{"formula": "monoclinic CsC2O2", "sg": "C2/m, No. 12", "case": "uniaxially strained by -1.2% along [010]", "xc": "MACE-MPA-0 (machine-learned potential)", "remark": "doubtful: it relaxed to a cell whose proportions differ from the given one's by over 8%", "energy relative to the unstrained cell [meV/atom]": 0.251, "uniaxial stress, positive in tension [GPa]": -0.336}
{"formula": "tetragonal InAl2N3", "sg": "I-4m2, No. 119", "case": "uniaxially strained by +3% along [110]", "xc": "r²SCAN+D4", "energy relative to the unstrained cell [meV/atom]": 5.548, "uniaxial stress, positive in tension [GPa]": 5.322}
{"formula": "half-Heusler ScRhTe", "case": "ε_biax = +1.5% in the (001) plane", "xc": "DFT-r2SCAN", "energy relative to the unstrained cell [meV/atom]": 5.409, "mean in-plane stress, positive in tension [GPa]": 2.764}
{"formula": "2H-WSe2", "sg": "P63/mmc", "case": "-0.5% uniaxial strain along [11-20]", "xc": "r²SCAN+D3(BJ)", "energy relative to the unstrained cell [meV/atom]": 0.332, "uniaxial stress, positive in tension [GPa]": -0.992}
{"formula": "fluorite-type BaF2", "case": "ε_biax = +0.8% in the (110) plane", "xc": "DFT-PBEsol", "energy relative to the unstrained cell [meV/atom]": 0.737, "mean in-plane stress, positive in tension [GPa]": 0.776}
{"formula": "BaS2", "sg": "I4/mcm", "case": "+0.5% biaxial strain in the (001) plane", "xc": "vdW-DF2", "energy relative to the unstrained cell [meV/atom]": 0.341, "mean in-plane stress, positive in tension [GPa]": 0.443}
{"formula": "hafnon (HfSiO4)", "case": "uniaxially strained by -3% along [110]", "xc": "PET-MAD-S 1.6 (machine-learned potential)", "energy relative to the unstrained cell [meV/atom]": 5.092, "uniaxial stress, positive in tension [GPa]": -5.040}
{"formula": "monoclinic Ba3SrAg4Se6", "sg": "Cm, No. 8", "case": "ε_biax = -1% in the (100) plane", "xc": "DFT-PBEsol", "energy relative to the unstrained cell [meV/atom]": 1.489, "mean in-plane stress, positive in tension [GPa]": -0.915}
{"formula": "tetragonal InAl2NAs2", "sg": "I-4m2, No. 119", "case": "(001) in-plane biaxial strain of +3%, no out-of-plane cell relaxation", "xc": "SevenNet-0 (machine-learned potential)", "energy relative to the unstrained cell [meV/atom]": 21.32, "mean in-plane stress, positive in tension [GPa]": 5.581}
{"formula": "monoclinic LuScAu2O6", "sg": "P2/m, No. 10", "case": "ε_biax = +3% in the (100) plane", "xc": "DFT-PBEsol", "energy relative to the unstrained cell [meV/atom]": 24.67, "mean in-plane stress, positive in tension [GPa]": 9.524}
{"formula": "Na2MgHgF6", "sg": "R3", "case": "+0.5% uniaxial strain along [1-100]", "xc": "DFT-PBEsol", "energy relative to the unstrained cell [meV/atom]": 0.059, "uniaxial stress, positive in tension [GPa]": 0.283}
{"formula": "cubic BaSi2", "sg": "P4332, No. 212", "case": "(001) in-plane biaxial strain of +2.4%, no out-of-plane cell relaxation", "xc": "PBEsol+D3(BJ)-ATM+SOC", "energy relative to the unstrained cell [meV/atom]": 11.61, "mean in-plane stress, positive in tension [GPa]": 3.081}
{"formula": "LiNbO3-type ZnGeO3", "sg": "R3c, No. 161", "case": "uniaxially strained by -1% along [11-20]", "xc": "rigid-ion Morse (force field)", "energy relative to the unstrained cell [meV/atom]": 0.970, "uniaxial stress, positive in tension [GPa]": -3.311}
{"formula": "rhombohedral In4NAs3", "sg": "R3m, No. 160", "case": "ε_biax = -1.6% in the (0001) plane", "xc": "PET-OMat-S (machine-learned potential)", "energy relative to the unstrained cell [meV/atom]": 4.628, "mean in-plane stress, positive in tension [GPa]": -1.777}
{"formula": "ZnHgSe2", "sg": "Cm", "case": "+2% uniaxial strain along [001]", "xc": "SOGGA11", "energy relative to the unstrained cell [meV/atom]": 1.639, "uniaxial stress, positive in tension [GPa]": 0.999}
{"formula": "tetragonal HgZn4S5", "sg": "I-4, No. 82", "case": "ε_biax = +1.6% in the (001) plane", "xc": "Stillinger-Weber (force field)", "energy relative to the unstrained cell [meV/atom]": 2.853, "mean in-plane stress, positive in tension [GPa]": 1.360}
{"formula": "K2PbSTe", "sg": "P21/m", "case": "+3.6% shear strain between [100] and [010]", "xc": "DFT-r2SCAN", "energy relative to the unstrained cell [meV/atom]": 0.514, "shear stress [GPa]": 0.117}
{"formula": "R-Nb2O5", "sg": "C2/m", "case": "-1% uniaxial strain along [001]", "xc": "DFT-r2SCAN", "energy relative to the unstrained cell [meV/atom]": 0.952, "uniaxial stress, positive in tension [GPa]": -2.234}
{"formula": "BiSbSTeSe", "sg": "Cm", "case": "+2% biaxial strain in the (100) plane", "xc": "r²SCAN+D4", "energy relative to the unstrained cell [meV/atom]": 5.079, "mean in-plane stress, positive in tension [GPa]": 1.293}
{"formula": "monoclinic Hg2Te2Se3S", "sg": "Cm, No. 8", "case": "ε_biax = -1.5% in the (001) plane", "xc": "rVV10", "energy relative to the unstrained cell [meV/atom]": 3.859, "mean in-plane stress, positive in tension [GPa]": -1.514}
{"formula": "tetragonal YScIn2N4", "sg": "P4/mmm, No. 123", "case": "ε_biax = +1.2% in the (001) plane", "xc": "MS-PBEl", "energy relative to the unstrained cell [meV/atom]": 2.710, "mean in-plane stress, positive in tension [GPa]": 3.363}
{"formula": "triclinic InPS3Se", "sg": "P1, No. 1", "case": "uniaxially strained by +1.5% along [001]", "xc": "N12", "energy relative to the unstrained cell [meV/atom]": 0.317, "uniaxial stress, positive in tension [GPa]": 0.401}
{"formula": "orthorhombic GaAlB2Sb4", "sg": "Pmm2, No. 25", "case": "(001) in-plane biaxial strain of +3%, no out-of-plane cell relaxation", "xc": "DFT-r2SCAN", "energy relative to the unstrained cell [meV/atom]": 20.19, "mean in-plane stress, positive in tension [GPa]": 4.303}
{"formula": "rhombohedral LiBiS2", "sg": "R-3m, No. 166", "case": "ε_biax = +1.5% in the (0001) plane", "xc": "SevenNet-0 (machine-learned potential)", "energy relative to the unstrained cell [meV/atom]": 2.598, "mean in-plane stress, positive in tension [GPa]": 1.267}